DFT results

crystal  case  functional  remark  Ga 1s binding energy shift in the initial-state approximation, relative to the Ga mean in the pristine film [eV]  initial-state Ga 1s core-level binding energy shift relative to the same atom in the defect-free structure [eV]
amorphous In-Ga-Zn-O (In:Ga:Zn = 1:3:2)  Ga atom (bonded to 4 O; 3.99 Å from the defect) at an O vacancy holding two H (charge 0; as two H on metals; the missing O was bonded to 1 In, 1 Ga and 2 Zn; nearest metals Zn at 1.7 Å, Ga at 1.9 Å, Zn at 2.3 Å, In at 2.4 Å and Zn at 3.5 Å)  r²SCAN  not checked against measurements; a learned potential made the glass; with the core hole its sign may differ  0.41  -0.01